With r²SCAN+rVV10, we obtain for yttrium tin telluride (Y2SnTe4) (C2/m, monoclinic) a lattice thermal conductivity in its best direction at 300 K by the Boltzmann equation in r2SCAN of 1.45 W/(m K).

With r²SCAN+rVV10, we obtain for Ca2Rh3Bi5 (Ibam) a volume of 24.8 Å³/atom.

With DFT-r2SCAN, we obtain for barium palladium arsenide (Ba2Pd12As7) (P-3, trigonal) a density of 9.11 g/cm³, an energy above competing phases of 35 meV/atom, a cohesive energy of 4.09 eV/atom and a states at Fermi level of 0.58 per eV per atom.

With DFT-HSE06, we obtain for 4H-ZnS (P63mc) a theoretical band gap of 3.41 eV. In experiments on it, the band gap is 3.85 eV (4H).

Calculations on tetragonal strontium tin oxide with DFT-HSE06 yield a complexity factor of the electrons in HSE06 of 1, an electron mass in HSE06, in the lightest direction of 0.28 mₑ, an electron mass in HSE06, in the heaviest direction of 0.31 mₑ, an assured complexity factor of the electrons in HSE06 of 1, an assured density-of-states mass of the electrons in HSE06 of 0.30 mₑ and a least vertical distance from the electrons' band to the next, near its edge, in HSE06, up to 5 eV of 3.61 eV.

Calculations on ordered Mg0.75Cd0.25S (P-43m, cubic) with G0W0 with spin-orbit coupling yield a theoretical band gap of 4.53 eV.

With r²SCAN+rVV10, we obtain for the (010) surface of Hg2CdTe2S (Imm2) a surface energy of 0.24 J/m2.

Calculations on Na2ReBr6 (R-3) with DFT-HSE06 (remark: without spin-orbit coupling) yield a least vertical distance from the electrons' band to the next, near its edge, in HSE06, up to 5 eV of 0.02 eV and a mean electron mass within the layers in HSE06 of 4.57 mₑ.

With Boltzmann equation in r²SCAN+rVV10, we obtain for Cd5TeS4 (I-4) (temperature: 300) a mean lattice thermal conductivity at 300 K by the Boltzmann equation in r2SCAN of 4.71 W/(m K), a lattice thermal conductivity in its worst direction at 300 K by the Boltzmann equation in r2SCAN of 4.13 W/(m K), a ratio of the best direction's lattice thermal conductivity to the worst's at 300 K by the Boltzmann equation in r2SCAN of 1.21, a mean width of the phonons, as a share of their frequency, at 300 K by the Boltzmann equation in r2SCAN of 1.48 % and a share of the lattice thermal conductivity that is tunnelling between modes at 300 K by the Boltzmann equation in r2SCAN of 2.28 %.

Calculations on Li2B2S5 (C2/c, monoclinic) with r²SCAN+rVV10 yield a bulk modulus of 61 GPa.

With DFT-r2SCAN, we obtain for barium copper germanide (BaCu2Ge) (R-3m, rhombohedral) (spin-orbit: if heavy) a phonon-limited resistivity at 300 K along the best direction of 26.34 μΩ cm, a ratio of the highest to the lowest resistivity by direction of 4.17, a phonon-limited resistivity at 77 K by Ziman's formula in r2SCAN, with any correction for spin-orbit coupling of 7.93 μΩ cm, a rise of the phonon-limited resistivity with temperature at 300 K in r2SCAN, with any correction for spin-orbit coupling of 0.341 % per K, a Drude lifetime of the electrons at 300 K in r2SCAN, with any correction for spin-orbit coupling of 6.9 fs and a plasma energy in r2SCAN, with any correction for spin-orbit coupling of 4.50 eV.

With DFT-r2SCAN, we obtain for scandium palladium antimonide (ScPd5Sb) (P4/mmm, tetragonal) a volume of 17.1 Å³/atom.

Calculations on Ca2MnSnO6 (P21/c) (temperature: 300, mass of: Sn, mass: 47.9) with Boltzmann equation in the hybrid HSE06, with Sn's mass set to 47.9 (remark: without scattering by spins) yield a mean lattice thermal conductivity at 300 K by the Boltzmann equation in HSE06, with one element's mass changed of 7.26 W/(m K), a lattice thermal conductivity in its best direction at 300 K by the Boltzmann equation in HSE06, with one element's mass changed of 8.04 W/(m K), a lattice thermal conductivity in its worst direction at 300 K by the Boltzmann equation in HSE06, with one element's mass changed of 6.83 W/(m K), a ratio of the best direction's lattice thermal conductivity to the worst's at 300 K by the Boltzmann equation in HSE06, with one element's mass changed of 1.18, a mean lattice thermal conductivity with one isotope of each element at 300 K by the Boltzmann equation in HSE06, with one element's mass changed of 7.29 W/(m K) and a lattice thermal conductivity along a at 300 K by the Boltzmann equation in HSE06, with one element's mass changed of 6.98 W/(m K).

With r²SCANh, we obtain for lutetium silver telluride (LuAgTe2) (P3m1, trigonal) an electronic permittivity of 7.92, a lowest optical vibration at Γ of 51 cm⁻¹ and a highest vibration at Γ, with the longitudinal shift of 174 cm⁻¹.

With DFT-HSE06, we obtain for HfGe2O6 (P4_2/mnm, tetragonal) a theoretical least direct gap of 4.46 eV, a theoretical band gap with spin-orbit coupling of 4.46 eV, a density of 7.47 g/cm³ and an energy above competing phases of 102 meV/atom.

With r²SCANh, we obtain for beta-zinc molybdenum oxide a static permittivity of 19.2. In experiments on ZnMoO4 (P-1), the static permittivity is 8.67 (ceramic, microwave frequency).